amorphous 3:1:1 indium-gallium-zinc oxide, O atom (bonded to 4 In; 3.68 Å from the defect) at interstitial H (charge -1; as a hydroxyl; nearest metals In at 2.7 Å, In at 2.8 Å, In at 2.9 Å, Ga at 2.9 Å and Zn at 3.1 Å) by LAK on r2SCAN geometries (remark: such values missed their lab check; a learned potential made the glass; it may ionize in a larger cell; metals trap two of the electrons, and in HSE06 such forms are almost never as stable as charge +1; includes a lasting rearrangement of the glass) => quadrupole coupling C_Q of ¹⁷O 2.57 MHz
disilicon dinitride oxide (space group Cmc21), F-vacancy pair (F_{O}–V_{Si}), charge -1, spin 1, about C1 symmetry, nucleus: Si with 1 O at 1.62 Å and 3 N at 1.69 to 1.74 Å, 3.41 Å from the atom with the most spin by DFT-HSE06 (remark: the isotropic part lacks core polarization) => principal ²⁹Si hyperfine value (smallest in size) 15.3 MHz, principal ²⁹Si hyperfine value (middle in size) 17.8 MHz, principal ²⁹Si hyperfine value (largest in size) 18.4 MHz